DFT results

compound, case, method, remark, result
hydrogen-terminated silicon (100)-(2×1) with singly capped dimer atoms and 5.1 × 10¹⁴ cm⁻² of chlorine in place of hydrogen, "recoil ejection of SiCl from the surface, kick along the outward normal to the group SiCl as a whole, which has 3 Si-Si bonds to the surface and whose Si lies 1.93 Å below the highest atom, 1.18 nm² cell at 0 K", HSE06 on r2SCAN geometries, the same calculation in r2SCAN missed its lab check on differences between elements' cohesive energies, frozen-atom removal energy (to take neutral SiCl far away with every atom frozen) 6.30 eV
"Si0.5Ge0.5(100)(2×1) with one H at each end of every dimer, after taking up 0.8 × 10¹⁴ HF/cm²", "recoil ejection of GeH2 from the surface, kick along the outward normal to the group GeH2 as a whole, which has 1 Ge-Si and 1 Ge-Ge bonds to the surface and whose Ge lies 1.38 Å below the highest atom, 1.22 nm² cell at 0 K", HSE06 on r2SCAN geometries, not checked against measurements, frozen-atom removal energy (to take neutral GeH2 far away with every atom frozen) 4.32 eV
β-Si3N4(0001) with 6.0 F and 6.0 NH per nm², "recoil ejection of H from the surface, kick along the outward normal to the H atom, which has 1 H-N bond to the surface and lies 0.45 Å below the highest atom, 1.50 nm² cell at 0 K", r²SCAN, not checked against measurements, frozen-atom removal energy (to take neutral H far away with every atom frozen) 5.02 eV